Calculated properties

When Zr2Pt3Se10 (#164) is calculated with PBE+D3(BJ), the density of electronic states g(E) within roughly 0.4 eV on either side of the Fermi level is 0.199 states/eV per atom.
When Sc2Nb2AuAg (#1) (P1-type ordering) is calculated with GGA-PBE, the density of electronic states g(E) within roughly 0.4 eV on either side of the Fermi level is 0.799 states/eV per atom and the configurational energy (Cm ordering taken as zero) is -3.849 meV per atom.
We ran GGA-PBEsol on Ti4Co7Ge6 (Im-3m) (remark: doubtful) and found that its density of electronic states g(E) within roughly 0.4 eV on either side of the Fermi level is 0.624 states/eV per atom.
When Ge2BiGa3S8 (C222) is calculated with GGA-PBE, the density of electronic states g(E) within roughly 0.4 eV on either side of the Fermi level is 0.173 states/eV per atom.
When Ag8SbAs3 (Amm2) is calculated with GGA-PBE, the density of electronic states g(E) within roughly 0.4 eV on either side of the Fermi level is 0.381 states/eV per atom.
We ran GGA-PBE on CsSe2O6 (#166) (keeping the CsTe2O6 lattice) (remark: doubtful) and found that its density of electronic states g(E) within roughly 0.4 eV on either side of the Fermi level is 0.248 states/eV per atom.
When Ta2NbCo9 (#164) ((10-10) biaxial strain, ε = +2%) is calculated with GGA-PBE, the density of electronic states g(E) within roughly 0.4 eV on either side of the Fermi level is 1.145 states/eV per atom and the direction-averaged in-plane stress σ_ip (positive for tension) is 8.817 GPa.
When Ta5HfN6 (#189) is calculated with GGA-PBEsol, the density of electronic states g(E) within roughly 0.4 eV on either side of the Fermi level is 0.133 states/eV per atom.
We ran LDA on Ti4V3MoN4 (Pmm2) (+3% biaxial strain in the (010) plane) and found that its density of electronic states g(E) within roughly 0.4 eV on either side of the Fermi level is 0.769 states/eV per atom.
We ran GGA-PBEsol on Sr3HfMn2O9 (#99) ((001) biaxial strain, ε = -0.75%) and found that its density of electronic states g(E) within roughly 0.4 eV on either side of the Fermi level is 0.341 states/eV per atom, its spin polarisation near the Fermi level is -13.79 %, its highest spin moment of any atom is 2.634 μB, its strain energy per atom is 0.218 meV per atom and its direction-averaged in-plane stress σ_ip (positive for tension) is -1.028 GPa.
We ran GGA-PBE on Fe9Pt2Pd (#123) (+4.5% biaxial strain parallel to (100), zero out-of-plane strain) and found that its density of electronic states g(E) within roughly 0.4 eV on either side of the Fermi level is 1.117 states/eV per atom, its spin polarisation near the Fermi level is -67.45 %, its highest spin moment of any atom is 2.922 μB, its strain energy per atom is 50.14 meV per atom and its direction-averaged in-plane stress σ_ip (positive for tension) is 12.12 GPa.
We ran rev-vdW-DF2 on V3ReS8 (#187) (at a pressure of 1.5 GPa) and found that its density of electronic states g(E) within roughly 0.4 eV on either side of the Fermi level is 0.680 states/eV per atom, its spin polarisation near the Fermi level is -6.15 % and its highest spin moment of any atom is 0.650 μB.